crystal & symmetry & system & measured & method & remark & result \\
\hline
K2Zn2O3 & P2_1/c, No. 14 & - & - & GGA-PBEsol & - & average nearest-neighbor distance around Zn (CN = 4) 2.003 Å \\
Ga3PAsSb & Imm2, No. 44 & - & - & LDA & - & directional harmonic mean hole mass ⟨1/m_h*⟩⁻¹ 0.075 m_e; modulus of rigidity (Hill average) 42.61 GPa; isotropic Young's modulus in the Voigt–Reuss–Hill (VRH) scheme 106.6 GPa; Poisson's ratio (Voigt–Reuss–Hill average) 0.251; empirically predicted hardness H_V 6.434 GPa \\
1T-TiSe2 & - & - & - & LDA & doubtful: it includes the strain energy of another functional's geometry & formation enthalpy -1.2 eV per atom \\
Be2Pb2AsP3 & R3m, No. 160 & - & - & PET-OMAD-S (machine-learned potential) & - & K_0 64 GPa \\
BaCP2(10-10) surface & R-3m, No. 166 & 9.0 Å film & - & HSE06@PBE & - & theoretical bandgap 1.4 eV \\
In4GaP5 & R3m & (11-20) surface, 4.1 Å film & bulk Ga0.2In0.8P (alloy, F-43m): band gap = 1.54 eV (single crystal, 300 K, direct, absorption) & HSE06+D3(BJ)-ATM & - & theoretical smallest valence-to-conduction band gap at the same k-point 2.710 eV \\
NbV4Si3 & I4/mcm, No. 140 & - & - & LDA & - & formation enthalpy -0.5 eV per atom \\
NbSSe & P-3m1, No. 164 & atomically thin sheet, 2 layers & - & vdW-DF-cx & - & electronic density of states near the Fermi level (within about 0.2 eV) 0.868 states/eV per atom \\
NiAl2 & I4/mmm, No. 139 & Zn_Al center, 1 in 18 & - & GGA-PBEsol & - & electronic density of states near the Fermi level (within about 0.4 eV) 0.263 states/eV per atom \\
Heusler MnCo2Si & Fm-3m & - & ordered moment = 3.57 μB (Heusler, for Mn) & r2SCAN+rVV10 & - & electronic density of states near the Fermi level (within about 0.2 eV) 0.276 states/eV per atom; average band velocity magnitude at E_F 5.675 10⁵ m/s; degree of spin polarisation around E_F 99.50 %; maximum atom-resolved spin moment 3.053 Bohr magnetons \\
YInN2(110) surface & P4/mmm, No. 123 & 4.8 Å film & - & r²SCAN & - & theoretical bandgap 0.0 eV \\
Ni2SbAs(11-20) surface & P-6m2, No. 187 & 5.6 Å film & - & GGA-PBEsol & - & average nearest-neighbour interatomic distance 2.393 Å; distance between the top and bottom atomic planes of the slab 4.082 Å; separation of the closest pair of atoms 2.330 Å \\